Calculated properties

* La7TeI12 (R-3, no. 148): r²SCAN+rVV10 crystal density 5.32 g cm⁻³, energy relative to the most stable decomposition products 34 meV per atom, cohesion energy 4.12 eV/atom, electronic DOS g(EF) 0.14 per eV per atom
* LuInO3 (Ibca, no. 73), ion: H, by: interstitial, directions: 1: a search for hops corrected in HSE06 (with a learned potential, which alone relaxed some or all structures) Em (H_i, lowest-barrier path, HSE06) 0.895 eV
* Co3In2 (R-3m), (01-12) surface: DFT (r2SCAN) E_surf 1.16 J/m2
* FeMo7S16 (P-6m2, no. 187): vdW-DF3-opt2 ΔHf -0.85 eV/atom
* Cs7NaHg4Ge4Te16 (C2): HSEsol crystal density 5.76 g cm⁻³, energy relative to the most stable decomposition products 17 meV per atom
* Sc5SbTe4 (R-3m, no. 166): DFT (r2SCAN) E_surf for the lowest-energy termination of the most easily formed face 0.49 J/m2, Φ (lowest-energy face, lowest-energy termination) 3.89 eV
* AlGe (P-1, no. 2): revTPSS magnetic moment per atom 0.00 μB/atom
* Na7LiSr8Mn8H48 (Cm): DFT (r2SCAN) ΔHf -0.35 eV/atom
* Li4TaO5 (I4/m, no. 87): DFT (r2SCAN) cell volume per atom 9.0 A^3/atom
* LiInSi2O6(110) surface (C2/c, no. 15): DFT (r2SCAN) VBM depth below vacuum 7.40 eV
* calcium ferrite (CaFe2O4), (100) surface plane: r²SCAN+U+rVV10 E_surf 1.53 J/m2
* trigonal GST427: hybrid DFT (HSE06) theoretical minimum vertical gap between the valence and conduction bands 0.63 eV
* Zr3PbO (Cmcm, no. 63), phosphorus in an interstitial position: DFT (r2SCAN) (remark: with one O atom pushed out of its site) change in cell volume induced by one extra phosphorus atom 22.8 Å3
* LiNi2S2 (P-3m1): DFT (r2SCAN) (remark: the magnetic order is undecided) maximum on-site magnetic moment 0.55 Bohr magnetons, spontaneous magnetization 0.23 T, magnitude of the spin polarisation P at the Fermi energy 7 %, energy advantage of parallel spin alignment over the best alternative arrangement 0.0 meV per magnetic atom
* dipotassium pentafluoroaluminate (P4/mmm, no. 123): DFT (r2SCAN) shear modulus 18 GPa, E 46 GPa
* Eu5Rh2 (C2/c, no. 15): r²SCAN+rVV10 maximum on-site magnetic moment 6.84 Bohr magnetons, spontaneous magnetization 2.10 T, magnitude of the spin polarisation P at the Fermi energy 41 %, energy advantage of parallel spin alignment over the best alternative arrangement 19 meV per magnetic atom